First-principles data

Q: What does r2SCAN give for Hf2Zr3Zn (P4/mmm)?
A: The width of hyperbolic range is 0.00 eV and the mean interband ε2 from 800 to 2500 nm is 37.

Task: estimate the r2SCAN result for La3Ni2Rh6Pt (R-3m).
Answer: width of hyperbolic range 0.00 eV and mean interband ε2 from 800 to 2500 nm 58

Task: estimate the r2SCAN result for MgNi2Ga5 (Immm).
Answer: width of hyperbolic range 0.00 eV and mean interband ε2 from 800 to 2500 nm 44

Q: What does r2SCAN give for La3Rh2Cu2Si4 (Immm)?
A: The width of hyperbolic range is 0.00 eV and the mean interband ε2 from 800 to 2500 nm is 34.

Q: What does r2SCAN give for Ca2ScPt4Ga3 (P-4m2)?
A: The width of hyperbolic range is 0.00 eV and the mean interband ε2 from 800 to 2500 nm is 43.

Task: estimate the r2SCAN result for Sr3Pt2Ga4 (C2/m).
Answer: width of hyperbolic range 0.00 eV and mean interband ε2 from 800 to 2500 nm 28

Task: estimate the r2SCAN result for BaPd3In5 (Cmcm).
Answer: width of hyperbolic range 0.00 eV and mean interband ε2 from 800 to 2500 nm 46

Task: estimate the r2SCAN result for CaAgGa (C2/m).
Answer: width of hyperbolic range 0.00 eV and mean interband ε2 from 800 to 2500 nm 32

Task: estimate the r2SCAN result for Sc3RhPt3 (R-3).
Answer: width of hyperbolic range 0.00 eV and mean interband ε2 from 800 to 2500 nm 48

Task: estimate the r2SCAN result for Cu3Au2Zn6 (Imm2).
Answer: width of hyperbolic range 0.00 eV and mean interband ε2 from 800 to 2500 nm 48

Task: estimate the r2SCAN result for MgScNb2N4 (P2/m).
Answer: width of hyperbolic range 0.92 eV and mean interband ε2 from 800 to 2500 nm 6.7

Q: What does r2SCAN give for Ni7Ga (P-6m2)?
A: The width of hyperbolic range is 0.00 eV and the mean interband ε2 from 800 to 2500 nm is 53.

Task: estimate the r2SCAN result for Ca3Mg2Ni7 (R-3m).
Answer: width of hyperbolic range 0.00 eV and mean interband ε2 from 800 to 2500 nm 45

Task: estimate the r2SCAN result for Ba3Pt2Zn4 (C2/m).
Answer: width of hyperbolic range 0.00 eV and mean interband ε2 from 800 to 2500 nm 26

Q: What does r2SCAN give for BaRhSnGe (P4/nmm)?
A: The width of hyperbolic range is 0.10 eV and the mean interband ε2 from 800 to 2500 nm is 18.

Task: estimate the r2SCAN result for YPt2ZnAl (I-4m2).
Answer: width of hyperbolic range 0.00 eV and mean interband ε2 from 800 to 2500 nm 38

Task: estimate the r2SCAN result for MgIrCu (Imma).
Answer: width of hyperbolic range 0.00 eV and mean interband ε2 from 800 to 2500 nm 35

Q: What does r2SCAN give for Ca3CuAl4 (Pmmn)?
A: The width of hyperbolic range is 0.23 eV and the mean interband ε2 from 800 to 2500 nm is 28.

Q: What does r2SCAN give for BaAg2In2 (I4/mmm)?
A: The width of hyperbolic range is 0.00 eV and the mean interband ε2 from 800 to 2500 nm is 32.

Q: What does r2SCAN give for SrPd2Si2 (Fddd)?
A: The width of hyperbolic range is 0.00 eV and the mean interband ε2 from 800 to 2500 nm is 36.

Task: estimate the r2SCAN result for CaAl6 (P4/nbm).
Answer: width of hyperbolic range 0.00 eV and mean interband ε2 from 800 to 2500 nm 48

Task: estimate the r2SCAN result for Ca3Pd2Au2Ge4 (Immm).
Answer: width of hyperbolic range 0.22 eV and mean interband ε2 from 800 to 2500 nm 30

Q: What does r2SCAN give for CaAg4In4 (I4/m)?
A: The width of hyperbolic range is 0.00 eV and the mean interband ε2 from 800 to 2500 nm is 47.

Task: estimate the r2SCAN result for ScHfN2 (R-3m).
Answer: width of hyperbolic range 0.00 eV and mean interband ε2 from 800 to 2500 nm 0.87